Formula & Space group & Functional & Shear modulus (Hill average) [GPa] & Young's modulus (Hill average) [GPa] & Elastic constant C11 [GPa] & Elastic constant C12 [GPa] & Elastic constant C13 [GPa] & Elastic constant C33 [GPa] \\
\hline
NiCo$_{3}$GeSi$_{3}$ & R3, rhombohedral & MACE-MPA-0 (machine-learned potential) & 97.85 & 255.3 & 355.2 & 152.4 & 146.3 & 361.0 \\